Computed values

[r²SCAN] CaPtZn2 (Pnma), (011) surface plane: adsorption energy of whole CH4 in r2SCAN = -0.18 eV
[HSE] In5P3S3 (Cm): calculated band gap = 1.8 eV
[r²SCAN] GdRu4Sn4Sb2 (I-42m), (101) surface plane: work function = 4.1 eV
[r²SCAN] Sc8OsIn23 (P4/mmm): volume = 22 Å³/atom
[r²SCAN+rVV10] chalcopyrite CdSnSb2: formation energy = -0.1 eV/atom
[HSE] SrSiTeO6 (P312): calculated least direct gap = 5.60 eV
[r²SCAN] Er5Rh2O12 (C2/m): shear modulus = 76 GPa, Young's modulus = 199 GPa
[r²SCAN] YTa3C4 (Cmmm): volume = 12 Å³/atom
[r²SCAN] BeSnAsP (Cc), (010) surface plane: ionization energy = 5.2 eV
[r²SCAN] orthorhombic CaNbO3: elongation of the equilibrium shape = 1.03, flatness of the equilibrium shape = 1.08, share of the equilibrium shape on its main form of face = 19 %, mean surface energy of the equilibrium shape = 1.368 J/m², formation energy of a 5 nm particle = -2.929 eV per atom, sphericity of the equilibrium shape = 0.96
[HSE] BeAl2SiN4 (I-42m): least vertical distance from the electrons' band to the next, near its edge, in HSE06, up to 5 eV = 0.00 eV
[r²SCAN] YMg2Si2 (P-3m1), (10-12) surface plane: work function = 3.8 eV
[r²SCAN] La4Ga2Sn5 (P2/m): formation energy = -0.8 eV/atom
[r²SCAN+U+rVV10] Co5Te4O11Cl4 (P-1): exfoliation energy = 18.5 meV/Å²
[r²SCAN] Ca3Cr2O7 (Cmc21), (100) surface plane (remark: on (100), next to Ca and O): energy of H2's fragments side by side in r2SCAN = 0.14 eV
[r²SCAN] Mn2Ge (P63/mmc): density = 7.01 g/cm³, energy above competing phases = 29 meV/atom, cohesive energy = 3.60 eV/atom, states at Fermi level = 0.41 per eV per atom
[r²SCAN+rVV10] spinel Y2CdSe4 (Fd-3m), (311) surface plane: surface energy = 0.8 J/m2
[r²SCAN+rVV10] Au5Sn7 (C2/m): net magnetic moment = 0.0 μB/atom
[HSE06+D3] Ag2BeSiTe4 (I-4): formation energy = -0.2 eV/atom
[the study of doping limits (r²SCAN, against HSE06's band edges)] Ca3Al2P4 (C2/c): n-type doping limit below the conduction-band bottom = -0.19 eV, p-type doping limit above the valence-band top = -0.22 eV, lower doping limit = -0.22 eV
[GGA-PBEsol] Pd5Ga3 (Pbam): formation energy = -0.7 eV/atom
[r²SCAN] Nd3B2N4 (Immm), (101) surface plane: work function = 2.6 eV
[r²SCAN] Dy5Au2Sb (I4/mcm): volume = 26 Å³/atom
[DFT-LDA] Ti2Ta3Mo4 (I4/mmm), (001) surface: surface energy = 2.8 J/m2